With rev-vdW-DF2, we obtain for a 3-atom Nb cluster on bare AlN(10-10) (lowest form found, unreacted with the surface) (remark: the same calculation in r2SCAN+rVV10 missed its lab check; the flat form isn't level) an average adatom–adatom binding energy per atom of the cluster, isolated-adatom reference (positive = attractive) of 1.29 eV, an E_detach (one atom to an isolated adatom) of 2.48 eV and a formation energy per metal atom (reference: bulk metal) of 1.88 eV. With r2SCAN+rVV10 on rescaled rev-vdW-DF2 geometries, we obtain for subsurface interstitial H under the Ni-terminated δ-Ni₂Si(100) surface (b < a < c setting, least strongly bound H of an adlayer of 9.6 nm⁻² (5/cell), others kept on the surface, lowest-energy subsurface site ≤ 2.15 Å deep) (remark: the same calculation in rev-vdW-DF2 missed its lab check on pure metals; reference state: metastable, as a structure with two adatoms bonded lies lower) an energy relative to adsorbed H of 0.91 eV. Calculations on Zn migration by the vacancy mechanism in TiTaN2 in I41/amd (an ordered alloy, on N's site, paired with a vacancy of N) with DFT-r2SCAN yield a Q_Bader(Zn), lowest-energy state of -1.11 e, a magnetic moment of Zn in the lowest-energy state of 0 μB, a defect-induced volume change upon relaxation, lowest-energy state of 9.0 Å3, a minimum Zn-Ti distance in the ground state of 2.29 angstrom, a minimum Zn-Ta distance in the ground state of 2.37 angstrom and a minimum Zn-N distance in the ground state of 2.96 angstrom. Calculations on an O atom (bonded to 1 Ga and 3 Zn; 4.00 Å from the defect) at interstitial H (charge +1; as a hydroxyl; nearest metals Zn at 2.3 Å, Zn at 2.4 Å, Ga at 2.5 Å, Zn at 2.5 Å and Zn at 2.5 Å) in amorphous Ga-Zn oxide (Ga:Zn = 1:2) with HSE06 on r2SCAN geometries (remark: such values missed their lab check; a learned potential made the glass) yield a ¹⁷O quadrupolar coupling constant C_Q of -3.59 MHz. Calculations on Ni substituting for Al at the Σ5 (310)[001] symmetric tilt grain boundary in θ-CuAl2 (1.1 solute atoms per nm²) with DFT-PBEsol (remark: not checked against measurements; may include another fault beside the boundary) yield a segregation energy at the most favorable site relative to the corresponding bulk CuAl₂ site, negative if segregating of -0.94 eV. Calculations on CaTiO₃ (perovskite, 8 f.u.) with 1 Bi-for-Ca and 1 Li-for-Ca substitutions (most stable configuration found, stress-free, Pm symmetry, pseudocubic setting (a ≤ b ≤ c)) with DFT-PBEsol (remark: not checked against measurements; the perovskite cell's tilts and polarity may come from its cation order; the cell is polar, so this may be a frozen ferroelectric's response; includes local shifts around the defects) yield an ionic polarization P_ion (nominal charges) of 23.8 μC/cm². Calculations on SiH₂I₂* dissociation to SiH₂I* + I* on the (110) face of Si-terminated Mo₃Si carrying 3.7 N(CH₃)₂ per nm² (1.35 nm² of surface per periodic cell) with r2SCAN+rVV10//rev-vdW-DF2 (remark: the same calculation in rev-vdW-DF2 missed its lab check on clean surfaces' barriers; the layer rearranges into a higher form than its reference, and a lower one may exist; the search may have missed a lower arrangement of the layer; any barrier to entering the layer is left out) yield an energy of the activated complex relative to the reactant in the gas phase of -1.42 eV. With LAK on r2SCAN geometries, we obtain for an In atom (bonded to 5 O; 3.04 Å from the defect) at interstitial H (charge -1; as a hydroxyl; nearest metals Ga at 2.4 Å, Ga at 2.6 Å, In at 2.6 Å, Ga at 2.7 Å and In at 3.0 Å) in a-InGaO (In:Ga = 1:2) (remark: such values missed their lab check, which had only other elements; a learned potential made the glass; metals trap two of the electrons, and in HSE06 such forms are almost never as stable as charge +1; the sign means little, as η is near 1) a ¹¹⁵In NMR quadrupolar coupling parameter C_Q of -331 MHz.